Simulation summary

- wurtzite GaN, complex formed by a Ca-on-Ga substitution and a Sc-on-Ga substitution (Ca_{Ga}–Sc_{Ga}), charge 0, spin 1/2, about C1 symmetry, nucleus: Ga with 4 N at 1.92 to 1.99 Å, 1.99 Å from the atom with the most spin: HSE06 (remark: the isotropic part lacks core polarization) principal ⁶⁹Ga hyperfine value (smallest in size) -76.6 MHz, principal ⁶⁹Ga hyperfine value (middle in size) -80.3 MHz, principal ⁶⁹Ga hyperfine value (largest in size) -84.7 MHz
- β-Ga2O3, Te-on-O substitution (Te_{O}), charge +1, spin 1/2, on the O site with 3 Ga at a mean 1.91 Å, about Cs symmetry, nucleus: Ga with 5 O at 1.90 to 2.14 Å and 1 Te at 2.53 Å, 2.53 Å from the atom with the most spin, mean of 2 alike: HSE06 (remark: this charge is never the stable one; the isotropic part lacks core polarization) principal ⁶⁹Ga hyperfine value (smallest in size) 18.0 MHz, principal ⁶⁹Ga hyperfine value (middle in size) 18.6 MHz, principal ⁶⁹Ga hyperfine value (largest in size) 31.5 MHz
- zinc-blende GaAs (space group F-43m, cubic), complex formed by a Zn-on-Ga substitution and an As monovacancy (Zn_{Ga}–V_{As}), charge -1, spin 1/2, about Cs symmetry, nucleus: Ga with 4 As at 2.45 to 2.46 Å, 4.14 Å from the atom with the most spin, mean of 2 alike: HSE06 (remark: this charge is never the stable one; the isotropic part lacks core polarization) principal ⁶⁹Ga hyperfine value (smallest in size) 139 MHz, principal ⁶⁹Ga hyperfine value (middle in size) 141 MHz, principal ⁶⁹Ga hyperfine value (largest in size) 159 MHz